DFT results

KVBr2F in Pnma
functional: DFT (r2SCAN)
cell volume per atom: 25.5 A^3/atom

copper cobalt sulfide in No. 227
functional: DFT (PBE)
density ρ: 4.83 g cm⁻³
E_compound − E_competing phases: -49 meV/atom
cohesive energy: 4.12 eV/atom
electronic DOS g(E_F): 0.70 per eV per atom
observed: density = 4.8 g/cm³ (carrollite)

CuMnNiO4 in No. 74
functional: r²SCAN+U
cell volume per atom: 10.1 A^3/atom

Li2PbS4Si in No. 121
functional: r²SCAN+rVV10
density ρ: 3.90 g cm⁻³
E_compound − E_competing phases: -17 meV/atom
cohesive energy: 4.03 eV/atom